Simulation summary

Formula & System & Method & Result \\
\hline
the second transition state in the aqueous cleavage of the Si-O bond of Si(CH(CH3)2)(OH)2-OSiH3 (a cluster model of a low-k film or a silane's monolayer) by water & 3 further explicit waters, in pure water, associative path; at this point: Si-O breaks and H transfer & B3LYP-D4/C-PCM & d(Si–O) for the bond to the leaving group 1.886 angstrom; magnitude of the imaginary frequency ν‡ 187 cm^-1 \\
second intermediate in the aqueous cleavage of the Si-O bond of SiH2(OSiH3)-OSiH3 (a cluster model of hydrogen silsesquioxane) by H3PO4 & 3 further explicit waters, etchant at 1 mol/L, associative path; at this point: adduct & B3LYP-D4/C-PCM & d(Si–O) for the bond to the leaving group 2.445 angstrom \\